First-principles data

- Hf2TiNi in P4/mmm, (110) surface, 8.8 Å film: PBEsol surface energy per unit area 1.86 J/m^2
- Pt4Pd3 in Immm, (010) surface, 3.9 Å film: MACE-MPA-0 (machine-learned potential) surface energy per unit area 1.65 J/m^2
- ordered Hf2Ge0.5Si0.5 (101) in No. 124, 10.2 Å thick film: HSE06 (remark: doubtful: it includes the strain energy of another functional's geometry) surface energy per unit area 2.26 J/m^2
- Cr2CoB2 (101) in No. 127, 7.8 Å thick film: HISS (remark: doubtful: it includes the strain energy of another functional's geometry) surface energy per unit area 2.86 J/m^2
- Sn4S5 (001) in No. 87, 11.1 Å thick film: r²SCAN surface energy per unit area 0.21 J/m^2
- CoNi2Te2 in Ibam, (010) surface, 10.4 Å film: r²SCAN surface energy per unit area 0.36 J/m^2
- PtPd3Bi8 (0001) in No. 148, 7.8 Å thick film: PET-OMAD-S (machine-learned potential) surface energy per unit area 0.71 J/m^2
- Nb6Cu7 (10-11) in No. 166, 4.2 Å thick film: HISS (remark: doubtful: it includes the strain energy of another functional's geometry) surface energy per unit area 2.08 J/m^2
- CoPd3Ni4 (100) in No. 139, 7.4 Å thick film: SevenNet-l3i5 (machine-learned potential) surface energy per unit area 1.66 J/m^2
- Li5CuO4 (100) in No. 12, 4.5 Å thick film: HSE06 surface energy per unit area 1.58 J/m^2
- LaY4P5 (100) in No. 71, 8.0 Å thick film: r²SCAN surface energy per unit area 1.46 J/m^2
- PdAuAg4 (010) in No. 12, 8.1 Å thick film: PBEsol surface energy per unit area 1.26 J/m^2
- YScCSe (11-20) in No. 160, 8.9 Å thick film: PET-OMat-S (machine-learned potential) surface energy per unit area 1.18 J/m^2
- SrPS4 (001) in No. 2, 14.9 Å thick film: PET-MAD-S 1.6 (machine-learned potential) surface energy per unit area 0.24 J/m^2
- LaIrGeN (100) in No. 129, 8.1 Å thick film: SevenNet-l3i5 (machine-learned potential) surface energy per unit area 0.96 J/m^2
- Sc4HfN5 (010) in No. 71, 8.9 Å thick film: PBEsol surface energy per unit area 1.47 J/m^2
- AlB2PAs2 (100) in No. 44, 5.3 Å thick film: SCAN (remark: doubtful: it includes the strain energy of another functional's geometry) surface energy per unit area 1.20 J/m^2
- Cd4ZnS4Te in Imm2, (100) surface, 8.3 Å film: r²SCAN surface energy per unit area 0.38 J/m^2
- AuCoO2 (11-20) in No. 166, 10.0 Å thick film: HSE06 (remark: doubtful: it includes the strain energy of another functional's geometry) surface energy per unit area 1.11 J/m^2
- Ce2Br5 (001) in No. 11, 13.4 Å thick film: PET-OMat-S (machine-learned potential) surface energy per unit area 0.09 J/m^2
- PtNi3Al4 (100) in No. 139, 8.2 Å thick film: PBEsol surface energy per unit area 1.63 J/m^2
- Ti2Ni2Sn (100) in No. 136, 13.5 Å thick film: r²SCAN surface energy per unit area 2.05 J/m^2
- UO3 in P212121, (100) surface, 5.2 Å film: r²SCAN surface energy per unit area 0.52 J/m^2
- Pd4Cu (110) in No. 139, 7.7 Å thick film: r²SCAN+D3(BJ) surface energy per unit area 2.22 J/m^2